DFT results

Task: estimate the PBEsol result for the (1 1 0) surface of rocksalt titanium nitride (t_film = 6.0 Å) (remark: doubtful: it includes the strain energy of another functional's geometry).
Answer: surface energy σ 3.0 J/m²

Q: What does SCAN give for a neutral Nb-on-Ta antisite in TaNb3P4 in C2 (32-atom cell, from the pure elements) (remark: doubtful: it includes the strain energy of another functional's geometry)?
A: The formation energy is -0.2 eV.

In the lab, HfO2 (phase not stated) shows an electron affinity of 2.5 eV.
Task: estimate the WC result for the (100) surface of HfO2 in P42/nmc (5.4 Å film).
Answer: conduction band minimum below the vacuum level 2.0 eV

Task: estimate the PBEsol result for an aluminum-for-vanadium substitution in vanadium dioxide(R) (on 1 of 8 sublattice sites).
Answer: substitutional energy -1.0 eV

Task: estimate the RPBE result for a neutral native lithium interstitial in Cr1 Li1 S1 Se1 in R3m (periodic cell with 28 atoms).
Answer: net spin magnetisation per cell 22 Bohr magnetons and highest spin moment of any atom 3.093 Bohr magnetons

Q: What does PBEsol give for a 2D sheet of Ag1 Bi2 Cl8 Na1 (remark: doubtful)?
A: The unit cell dimension b is 14.29 Å.

Task: estimate the PBE+D3(BJ) result for a 2D sheet of Pd1 S3 Se3 Ta2 in Cm (1-layer).
Answer: density of electronic states g(E) within roughly 0.2 eV on either side of the Fermi level 0.150 states/eV per atom

Task: estimate the PBE result for the (11-20) surface of Al1 Si2 Sr1 Zn1 in P3m1 (t_film = 8.3 Å).
Answer: calculated band gap Eg 0.0 eV

Q: What does PBE+SOC give for the (0 1 0) surface of As1 Ga3 P2 in Imm2 (t_film = 11.7 Å)?
A: The conduction band minimum below the vacuum level is 4.2 eV.

Q: What does PBE give for the (0 1 0) surface of Cu1 Li1 Nb1 Zr1 in Pmm2 (t_film = 19.5 Å)?
A: The surface energy σ is 1.3 J/m².

Task: estimate the SevenNet-0 (machine-learned potential) result for an iron-for-aluminum substitution in Al2 Li3 in R-3m (in-plane biaxial strain of +1%, (0001) orientation (pseudocubic {111}), 1-in-14 substitution).
Answer: substitutional energy 1.1 eV

Task: estimate the MACE-MPA-0 (machine-learned potential) result for a neutral aluminum vacancy (next to 4 Cu and 4 Ru) in Al4 Cu1 Ir1 Ru2 in Pmmm (relative to the pure elements, supercell of 32 atoms).
Answer: formation energy 2.8 eV